DFT results

Compound; Space group; Case; Functional; Remark; Formation energy at the VBM for charge state +1 [eV]; Formation energy at the VBM for charge state 0 [eV]
SrBa₅O₆; No. 12; La-on-Ba substitution (LaBa), Wyckoff position 4g (0, 0.34, 0), chemical potential limit giving the lowest defect formation energy; r2SCAN with HSE06 band edges; further charges may be stable; -3.38; 0.09